- Ba3Mg2Au4 (C2/m): DFT-r2SCAN (remark: metallic, and in good metals electrons carry most of the heat) bulk modulus divided by modulus of rigidity 3.16, v_l 2.56 km s⁻¹, transverse wave speed c_T 1.21 km s⁻¹, average elastic wave velocity v_m 1.36 km s⁻¹, T_D 131 K, κ_min 0.29 W m-1 K-1
- Al2Br6OSn (P21/c): r2SCAN+rVV10 calculated spin-orbit-corrected direct band-gap energy 3.82 eV
- La8As4PSe3 (R-3m): r2SCAN+rVV10 ε_2 at 0.5 eV excluding the intraband (Drude) term 1.4, ε_2 at 0.75 eV excluding the intraband (Drude) term 0.53, ε_2 at 1 eV excluding the intraband (Drude) term 0.29, ε_2 at 1.25 eV excluding the intraband (Drude) term 0.18, ε_2 at 1.5 eV excluding the intraband (Drude) term 0.18, ε_2 at 2 eV excluding the intraband (Drude) term 3.2
- C40 Al2W: DFT-r2SCAN per-atom electron population of the occupied W(5d) states 5.3, band center ε_5d − E_F of occupied W states -1.88 eV, per-atom electron population of the occupied Al(3p) states 2.2, band center ε_3p − E_F of occupied Al states -3.38 eV
- CGe3Y5 (P63/mcm): DFT-r2SCAN electronic density of states at the Fermi level N(E_F) 0.70 per eV per atom
- Al2LaRh2 (P4/nmm): DFT-r2SCAN electric field gradient V_zz at La -0.59 ×10²¹ V/m², La quadrupolar asymmetry parameter η_Q 0.00, La quadrupolar coupling constant C_Q (absolute value) 2.92 MHz, La NQR frequency ν_NQR (highest line) 0.625 MHz
- Bi2Ru3Zr2 (R3m): DFT-HSE06 calculated lowest direct bandgap 0.64 eV, calculated band gap including spin-orbit coupling 0.64 eV, calculated spin-orbit-corrected direct band-gap energy 0.64 eV
- Cu2La8Zn (C2/m): DFT-r2SCAN G 15.5 GPa, Young modulus 40.4 GPa, negative ratio of transverse to axial strain 0.30, mass density 6.52 g/cm³, bulk modulus (K) 33.1 GPa, A^U 0.94
- Ga4Mg2NiPd (Amm2): DFT-r2SCAN E_f -0.41 eV/atom
- GePt (C2/m): DFT-r2SCAN single-crystal elastic constant C11 167 GPa, single-crystal elastic constant C12 114 GPa, single-crystal elastic constant C13 131 GPa, single-crystal elastic constant C22 178 GPa, single-crystal elastic constant C23 150 GPa, single-crystal elastic constant C33 273 GPa
- Na4P4Ra3 (Immm): r2SCAN+rVV10 shifted to the HSE06 gap refractive index n (λ → ∞) 2.71, optical dielectric constant 7.35, n at 589 nm 3.05, birefringence in the long-wavelength limit 0.133, birefringence value (Δn) at λ = 589 nm 0.183, E_onset (direct absorption, α = 1/μm) 1.59 eV
- Rb6HBr3Cl2 (C2/m): r2SCAN+rVV10 shifted to the HSE06 gap E_onset (direct absorption, α = 1/μm) 4.76 eV, calculated absorption onset energy minus bandgap 0.16 eV, E_onset (direct absorption, α = 10/μm) 5.09 eV, coefficient of direct absorption for 589 nm light 0.00 per μm, η_max of an ideal 0.5 μm thick solar cell (direct transitions only) 0.0 %
- MgPd6In (I4mm): DFT-r2SCAN unscreened Drude ħω_p 3.77 eV, lowest principal unscreened plasma frequency 3.37 eV, negative of the ratio of the real to the imaginary part of the permittivity at 633 nm 0.39, solar absorptance of an opaque sample 35 %, light transmittance τ_v of a 10 nm layer 23 %, spectral width of the indefinite-permittivity range 0.00 eV
- Au2LaPd2Zn (Cmmm): DFT-r2SCAN ε_2 at 3 eV excluding the intraband (Drude) term 10, ε_2 at 5 eV excluding the intraband (Drude) term 6.5
- AlNaSSe (Cc): r2SCAN shifted to the HSE06 gap E_onset (direct absorption, α = 1/μm) 4.28 eV, calculated absorption onset energy minus bandgap 0.15 eV, E_onset (direct absorption, α = 10/μm) 5.11 eV, coefficient of direct absorption for 589 nm light 0.00 per μm, η_max of an ideal 0.5 μm thick solar cell (direct transitions only) 0.0 %
- Ca2Ga4Pt3Rh (P-4m2): DFT-r2SCAN (remark: metallic, and in good metals electrons carry most of the heat) bulk modulus divided by modulus of rigidity 3.84, v_l 4.11 km s⁻¹, transverse wave speed c_T 1.81 km s⁻¹, average elastic wave velocity v_m 2.04 km s⁻¹, T_D 230 K, κ_min 0.61 W m-1 K-1